Calculated properties

Task: estimate the HSE06 result for intermetallic LuAu4In (Cmmm).
Answer: density of states N(E) averaged over approximately EF ± 0.2 eV 0.268 states/eV per atom

Task: estimate the optPBE-vdW result for the cesium magnesium silver telluride CsMgAgTe2 (Cmme) (remark: without LO-TO splitting).
Answer: highest optical phonon frequency at Γ 277 cm^-1

Task: estimate the r2SCAN result for the sodium magnesium mercury fluoride Na2MgHgF6 (R3).
Answer: lowest zone-center optical phonon frequency (negative if imaginary) 104.6 cm^-1, direction-averaged optical dielectric constant 2.213, direction-averaged n(0) 1.488 and Δn (ne − no) -0.005

Q: What does GFN1-xTB (tight binding) give for the tin germanide SnGe9 (R3m)?
A: The volume per atom is 25.1 Å³/atom.